triclinic C9H12Cl2NO4P in P-1, no. 2 was studied in r²SCAN+rVV10, where its ΔEf equals -0.50 eV/atom.

Within r²SCAN+rVV10, C17H15NO in P-1 is found to have an EFG Vzz (O) of -14.1 ×10²¹ V/m², an oxygen electric field gradient (EFG) asymmetry parameter of 0.30, a magnitude of the O quadrupole coupling constant of 8.71 MHz, a highest O NQR frequency of 2.57 MHz, an EFG Vzz (N) of -5.55 ×10²¹ V/m² and a nitrogen electric field gradient (EFG) asymmetry parameter of 0.38.

Within r²SCAN+rVV10, monoclinic Br6Hg3PaSe2 in C2/m, no. 12 is found to have a ΔEf of -0.89 eV/atom.

Within r²SCAN, tetragonal Ag2RuV in P4/nmm, no. 129 (remark: metallic, and in good metals electrons carry most of the heat) is found to have a Pugh's ductility index (B/G) of 2.43, a longitudinal sound velocity vL of 4.72 km/s, a transverse speed of sound of 2.43 km/s, a mean acoustic wave velocity of 2.72 km/s, a Debye characteristic temperature of 325 K and a lower limit of lattice thermal conductivity of 0.86 W/(m K).

tetragonal CuO2Sr was studied in r²SCAN, where its electron effective mass in the ab plane equals 0.52 m_e and its electron effective mass along the c axis equals 6.4 m_e.

trigonal BiBr6PbRb in P-31c, no. 163 was studied in r²SCAN+rVV10, where its energy above the hull (EAH) equals 37 meV/atom, its cohesive energy per atom equals 2.86 eV/atom, its theoretical density equals 4.60 g cm⁻³ and its energy of formation including the spin-orbit interaction equals -1.072 eV/atom.

Within r²SCAN+SOC, triclinic (C12H14N2)Br2 in P-1, no. 2 is found to have a spin-orbit-induced spin splitting in the valence band of 0.00 meV, a VB spin-splitting coefficient α of 0.00 eV Å, a spin splitting ΔCB of 0.00 meV and a CB spin-splitting coefficient α of 0.00 eV Å.

Within r²SCAN+rVV10, rhombohedral ordered K0.8Na0.2I in R-3m, no. 166 is found to have a ΔEf of -1.64 eV/atom.

cubic Ba4Bi4Ti in P-43n, no. 218 was studied in r²SCAN+rVV10, where its Bader volume averaged over Ba sites equals 32.3 Å3, its Bader volume averaged over Ti sites equals 13.8 Å3 and its Bader volume averaged over Bi sites equals 58.6 Å3.

Within r²SCAN+rVV10 shifted to the HSE06 gap, cubic CaCl6Cs2Pu in Fm-3m, no. 225 is found to have a linear absorption coefficient (direct transitions, 589 nm) of 3.8 per μm and an ideal solar cell efficiency for a 0.5 μm thick absorber with direct absorption only of 29.8 %.

triclinic Cl3HgV in P-1, no. 2 was studied in r²SCAN+U+rVV10, where its minimum V–Cl interatomic distance equals 2.38 Å and its minimum Hg–Hg interatomic distance equals 2.86 Å.

Within r²SCAN, tetragonal CuNTi2V in P4/mmm, no. 123 is found to have a Ti 3d PDOS at EF (states/eV/Ti atom) of 0.83, a V 3d PDOS at EF (states/eV/V atom) of 0.58, a Cu 3d PDOS at EF (states/eV/Cu atom) of 0.17 and a N 2p PDOS at EF (states/eV/N atom) of 0.031.